DFT results

| Crystal | Space group | Theory | Remark | Result |
|---|---|---|---|---|
| Cl1 I1 N2 Sr4 | R-3m, #166 | PET-OMat-S (machine-learned potential) | - | shear modulus (Hill average) 26.57 GPa; Young's modulus (Hill average) 65.99 GPa; elastic constant C11 85.51 GPa; elastic constant C12 25.30 GPa; elastic constant C13 21.43 GPa; elastic constant C33 77.16 GPa |
| LiZn2ScSe4 | I-42m | MACE-MPA-0 (machine-learned potential) | - | shear modulus (Hill average) 14.72 GPa; Young's modulus (Hill average) 39.41 GPa; elastic constant C11 50.96 GPa; elastic constant C12 34.94 GPa; elastic constant C13 34.54 GPa; elastic constant C33 56.74 GPa |
| As1 Sb3 Y4 | Pm-3m, #221 | r²SCAN | - | shear modulus (Hill average) 43.43 GPa; Young's modulus (Hill average) 107.2 GPa; highest zone-centre vibration of the computed cell 183.5 cm⁻¹; energy of mixing from YSb and YAs in the Fm-3m structure 42.95 meV/atom; Poisson's ratio (Hill average) 0.234; longitudinal speed of sound in a polycrystal 4.657 km/s |
| Ir1 Rh1 Sb2 Ti2 | P-4m2, #115 | PBEsol | - | shear modulus (Hill average) 64.47 GPa; Young's modulus (Hill average) 171.1 GPa; highest zone-centre vibration of the computed cell 280.7 cm⁻¹; energy of mixing from TiRhSb and TiIrSb in the F-43m structure 0.001 meV/atom; Poisson's ratio (Hill average) 0.327; longitudinal speed of sound in a polycrystal 5.180 km/s |
| Cu1 Sn4 | Ccce, #68 | MACE-MPA-0 (machine-learned potential) | - | shear modulus (Hill average) 9.49 GPa; Young's modulus (Hill average) 26.76 GPa; Poisson's ratio (Hill average) 0.409; longitudinal speed of sound in a polycrystal 2.915 km/s; transverse speed of sound in a polycrystal 1.144 km/s; elastic Debye temperature 132.7 K |
| As1 Ca1 Rh1 | P-6m2, #187 | SevenNet-l3i5 (machine-learned potential) | - | shear modulus (Hill average) 19.68 GPa; Young's modulus (Hill average) 54.59 GPa; elastic constant C11 163.3 GPa; elastic constant C12 140.7 GPa; elastic constant C13 53.54 GPa; elastic constant C33 63.89 GPa |
| Zn2ScGa3O8 | R-3m | SevenNet-0 (machine-learned potential) | - | shear modulus (Hill average) 61.35 GPa; Young's modulus (Hill average) 162.7 GPa; elastic constant C11 250.8 GPa; elastic constant C12 115.8 GPa; elastic constant C13 99.87 GPa; elastic constant C33 268.0 GPa |
| As2 Ga4 P1 Sb1 | Pmm2, #25 | r²SCAN | - | shear modulus (Hill average) 45.22 GPa; Young's modulus (Hill average) 111.3 GPa; Poisson's ratio (Hill average) 0.231; Vickers hardness (empirical estimate) 6.829 GPa; longitudinal speed of sound in a polycrystal 5.016 km/s |
| Al5 Ru1 | P-3m1, #164 | PET-OMat-S (machine-learned potential) | - | shear modulus (Hill average) 37.31 GPa; Young's modulus (Hill average) 99.35 GPa; elastic constant C11 149.2 GPa; elastic constant C12 66.08 GPa; elastic constant C13 72.81 GPa; elastic constant C33 164.5 GPa |
| Cd1 Hg1 Te4 Zn2 | Pm, #6 | PET-OMAD-S (machine-learned potential) | - | shear modulus (Hill average) 16.80 GPa; Young's modulus (Hill average) 44.68 GPa; highest zone-centre vibration of the computed cell 181.5 cm⁻¹; energy of mixing from HgZn3Te4 and HgCd3Te4 in the Pmm2 structure 2.994 meV/atom; Poisson's ratio (Hill average) 0.329; longitudinal speed of sound in a polycrystal 3.217 km/s |
| In3 V2 | C2/m, #12 | SevenNet-l3i5 (machine-learned potential) | doubtful: it relaxed to a cell whose proportions differ from the given one's by over 8% | shear modulus (Hill average) 19.81 GPa; Young's modulus (Hill average) 54.77 GPa; Poisson's ratio (Hill average) 0.382; longitudinal speed of sound in a polycrystal 3.691 km/s; transverse speed of sound in a polycrystal 1.611 km/s; elastic Debye temperature 201.5 K |
| Ge2 S1 Se1 Te2 | C2, #5 | PBEsol | - | shear modulus (Hill average) 10.68 GPa; Young's modulus (Hill average) 27.17 GPa; Poisson's ratio (Hill average) 0.272; longitudinal speed of sound in a polycrystal 2.640 km/s; transverse speed of sound in a polycrystal 1.478 km/s |
| Co3 Ni2 | R-3m, #166 | MACE-MPA-0 (machine-learned potential) | - | shear modulus (Hill average) 107.1 GPa; Young's modulus (Hill average) 274.6 GPa; elastic constant C11 375.2 GPa; elastic constant C12 139.4 GPa; elastic constant C13 114.2 GPa; elastic constant C33 397.8 GPa |
| O6 Pt1 Se1 Sr1 | P312, #149 | MACE-MPA-0 (machine-learned potential) | - | shear modulus (Hill average) 43.96 GPa; Young's modulus (Hill average) 114.4 GPa; elastic constant C11 212.1 GPa; elastic constant C12 87.96 GPa; elastic constant C13 52.02 GPa; elastic constant C33 112.8 GPa |
| S5 Te3 Zn8 | P3m1, #156 | PET-MAD-S 1.6 (machine-learned potential) | - | shear modulus (Hill average) 29.29 GPa; Young's modulus (Hill average) 75.89 GPa; elastic constant C11 102.2 GPa; elastic constant C12 44.03 GPa; elastic constant C13 35.87 GPa; elastic constant C33 121.3 GPa |
| Br4 Rb2 Te1 | I4/mmm, #139 | LDA | - | shear modulus (Hill average) 8.37 GPa; Young's modulus (Hill average) 21.05 GPa; elastic constant C11 31.26 GPa; elastic constant C12 9.74 GPa; elastic constant C13 7.90 GPa |